DFT results

According to DFT-LDA, the (010) surface of AgCdInS3 (space group Cm) (4.1 Å film) has an ionization potential (IP) of 5.87 eV.

At the MS-B86bl level, a free-standing 2D crystal of V3S2 (space group I4/mmm) (number of layers: 1) shows an E_vac − E_F of 4.16 eV.